Calculated properties

r2SCAN+rVV10, with independent particles run on SrLa5Bi6 [C2/m] finished: film extinction coefficient at 193 nm = 2.23, n_film(193 nm) = 1.23, thickness for OD 3 at 193 nm = 50 nm
DFT (r2SCAN) run on Hf6Co16Ge7 [Fm-3m] finished: width of the photon-energy interval showing hyperbolic behaviour = 0.00 eV, chroma √(a*² + b*²) = 2, lightness in CIE L*a*b* colour space = 80, CIELAB a* = 1, CIE b* = 2, minimum ħω_p over polarizations = 1.95 eV
DFT (r2SCAN) run on Lu3Sb2Se(10-12) surface [P-3m1] finished: surface energy γ = 0.6 J m⁻²
DFT (r2SCAN) run on Y3As2Te [I4/mmm] finished: shear modulus of elasticity = 50 GPa, Young modulus = 123 GPa